Computed values

F/a-HfO₂ at 6.7 F atoms nm⁻², surface Hf atom (bonded to 5 O and F, and to N of the adsorbate; 3.4 Å below the adsorbate-free surface's top heavy atom) beside intact adsorbed NF3, coverage 0.84 per nm²
functional: HSE06 ΔSCF on r2SCAN+rVV10 geometries
remark: its lab check passed, but had no case like this; one small patch, and a learned potential made the glass; the surface is metastable, as it has a lower form; its calibration, in a metal, may not carry over; at best metastable, as a reacted form is lower; less sure for a transition metal in a compound
Hf 4f7/2 core ionization energy (relative to the vacuum level of the surface with no adsorbate, calibrated using one experimental peak): 22.60 eV